When the band of the O-H stretch of weakly hydrogen-bonded OH bonded to Si (the higher in wavenumber of 2 such; one mode per cell) at the reacting site after the step O-MoOCl3* + NH3 → O-MoOCl2(NH2)* + HCl (earlier: MoOCl4 binds at O-H and loses Cl as HCl) on α-cristobalite SiO2(101) slab bearing 4.9 single silanols (≡Si-OH) per square nanometer of surface (simulation cell of 1.6 nm²) is calculated with rev-vdW-DF2 (remark: such values missed their lab check in r2SCAN+rVV10; the product may have lower forms), the harmonic wavenumber is 3639 cm^-1.